Simulation summary

1. a-InGaZnO₄ (cooled at 270 K/ps) with interstitial H: r2SCAN meta-GGA (remark: a learned potential made the glass; not checked against measurements; the RPA puts such levels lower in energy; some of its traps are shallow in r2SCAN, and may ionise in a larger cell) spread (1σ) of the +1/-1 defect transition level over sites 0.21 eV, spread (1σ) of the +1/-1 defect transition level over sites, once any downhill hop has occurred in each charge state 0.20 eV